compound & space group & case & method & result \\
\hline
IrCr7 & P4/mmm, tetragonal & lattice fixed to that of Co7Ir & DFT-HSE06 & calculated energy band gap 0.00 eV \\
CuCrBa4F12 & C2/m, monoclinic & - & HSE12s & maximum local spin moment 2.886 μB \\